| formula | symmetry | method | remark | heat of formation [eV per atom] |
|---|---|---|---|---|
| orthorhombic iron bismuth selenide (Fe5BiSe4) | Immm, no. 71 | DFT-PBEsol | not the ground state; doubtful: it relaxed to a cell whose proportions differ from the given one's by over 8% | 0.22 |
| rhombohedral sodium lithium indium fluoride (NaLi2InF6) | R3, no. 146 | DFT-HSE06 | - | -2.88 |